First-principles data

hybrid DFT (HSE06) run on yavapaiite-type BaGeP2O8(001) slab (C2/m), terminated by half a plane of Ba, with O beneath, from the bulk band edges finished: E_vac − E_CBM = -1.6 eV
r2SCAN with HSE06 band edges run on ScCuSrSe3 (P21/m), Zr_Sc defect finished: (+/0) defect level above the top of the valence band = 1.10 eV, (+/0) defect level below the bottom of the conduction band = 0.20 eV